DFT results

Crystal & Space group & Method & Calculated band-gap energy [eV] \\
\hline
tetragonal ClO$_2$PbSc & I4mm & DD-r2SCANH & 5.0 \\
LaIrAl6 & P4/mmm & SG4 & 0.0 \\